Computed values

Task: estimate the r²SCAN+rVV10 result for the band of the O-H stretch of OH bonded to Hf (the 3rd highest in wavenumber of 3 such; one mode per cell) at the reacting site after the step O-HfCl(OH)2* + H2O → O-Hf(OH)3* + HCl (earlier: HfCl4 binds at O-H and loses Cl as HCl, then H2O replaces the grafted group's Cl with OH, releasing HCl (twice)) on hydroxylated (101) face of α-cristobalite SiO₂ with 4.9 OH nm⁻² present as single silanols (1.6 nm² per periodic cell) (remark: the product may have lower forms).
Answer: ⟨d⟩ of the stretching bonds 0.962 Å and bond-parallel Cartesian force constant k_∥ between the two bonded atoms 49.6 eV/Å²

Task: estimate the r²SCAN+rVV10 result for the band of the antisymmetric C-H stretch of CH3 bonded to Al and Rh (2 modes per cell) at the reacting site after the step AlMe3 → AlMe2* + Me* on bare Rh(111) (1.0 nm² cell) (remark: the product may have lower forms).
Answer: ⟨d⟩ of the stretching bonds 1.099 Å and bond-parallel Cartesian force constant k_∥ between the two bonded atoms 28.8 eV/Å²

Q: What does rev-vdW-DF2 give for the band of the N-H stretch of NH bonded to two Si (one mode per cell) at the reacting site after the step N-H* + HfI4 → N-HfI3* + HI on β-Si₃N₄(0001) surface terminated with 6.0 NH₂ and 6.0 NH per nm² (1.5 nm² per periodic cell) (remark: the product may have lower forms)?
A: The ⟨d⟩ of the stretching bonds is 1.023 Å.

Task: estimate the r²SCAN+rVV10 result for the band of the antisymmetric N-H stretch of NH2 bonded to two Hf (3 modes per cell) at the reacting site before the step N-H* + HfCl4 → N-HfCl3* + HCl on aminated monoclinic HfO2(001), with 3.8 bridging NH2 and 3.8 bridging OH per nm² (1.1 nm² cell).
Answer: ⟨d⟩ of the stretching bonds 1.014 Å and bond-parallel Cartesian force constant k_∥ between the two bonded atoms 40.9 eV/Å²

Task: estimate the r²SCAN+rVV10 result for the band of the symmetric C-H stretch of CH3 bonded to C (2 modes per cell) at the reacting site after the step ZnEt* → Zn* + Et* (earlier: ZnEt2 dissociates at its bond to Et) on bare Ru(0001) (1.0 nm² cell) (remark: the product may have lower forms).
Answer: ⟨d⟩ of the stretching bonds 1.096 Å and bond-parallel Cartesian force constant k_∥ between the two bonded atoms 29.0 eV/Å²

Q: What does DFT-PBEsol give for the band of the Si-H stretch of SiH bonded to Ge and two Si (one mode per cell) at the reacting site after the step SiH2* → SiH* + H* (bridging neighbouring atoms of two dimers in one row (Ge and Ge)) on otherwise unpassivated Si(001)-2×1 surface (2.4 nm² per periodic cell) (remark: the product may have lower forms)?
A: The ⟨d⟩ of the stretching bonds is 1.507 Å.

Task: estimate the DFT-PBEsol result for the band of the antisymmetric Zn-O stretch of O bonded to two Zn and Zr (one mode per cell) at the reacting site before the step O-ZrCl3* + H2O → O-ZrCl2(OH)* + HCl (earlier: ZrCl4 binds at O-H and loses Cl as HCl) on amorphous InGaZnO₄ with 6.9 OH/nm² (1.2 nm² per periodic cell) (remark: one small patch, and a learned potential made the glass; other bonds also changed, which the equation doesn't show).
Answer: ⟨d⟩ of the stretching bonds 1.975 Å

Q: What does r²SCAN+rVV10 give for the band of the symmetric Mo-C stretch of CH bonded to two C and three Mo (mixed with the Mo-C stretch of C bonded to three C and Mo; one mode per cell) at the reacting site after the step Pt(MeCp)Me3 → Pt(MeCp)Me2* + Me* on bare Mo(110) surface (1.1 nm² per periodic cell) (remark: other bonds also changed, which the equation doesn't show; the product may have lower forms)?
A: The ⟨d⟩ of the stretching bonds is 2.404 Å, the bond-parallel Cartesian force constant k_∥ between the two bonded atoms is 2.4 eV/Å² and the proportion of the band due to the named motion is 29 %.

Q: What does DFT-PBEsol give for the band of the Al-O stretch of OH bonded to two Al (one mode per cell) at the reacting site after the step O-HfCl3* + H2O → O-HfCl2(OH)* + HCl (earlier: HfCl4 binds at O-H and loses Cl as HCl) on α-Al₂O₃(0001) (hydroxylated, bridging OH: 15.3 nm⁻²) (1.4 nm² per periodic cell) (remark: the product may have lower forms)?
A: The ⟨d⟩ of the stretching bonds is 1.809 Å.